r²SCAN gives a Zn atom (neighbours O at 1.97, 1.98, 2.11, 2.12 and 2.20 Å; nearest metal Zn at 2.83 Å) in InGaZnO4 in the amorphous phase (quenched structure 7, no defects) (remark: not checked against measurements; a learned potential made the glass) an initial-state Zn 1s binding-energy shift (relative to its element's mean in the defect-free film) of -0.31 eV.
HSE06 predicts that a V_O center in alpha-quartz SiO2 (space group P3221) (charge +1, spin 1/2, about C1 symmetry, nucleus: Si with 4 O at 1.58 to 1.82 Å, part of the defect, 4.45 Å from the atom with the most spin) (remark: this charge is never the stable one; the isotropic part lacks core polarization) has a principal ²⁹Si hyperfine value (smallest in size) of 0.38 MHz, a principal ²⁹Si hyperfine value (middle in size) of 0.39 MHz and a principal ²⁹Si hyperfine value (largest in size) of -0.44 MHz.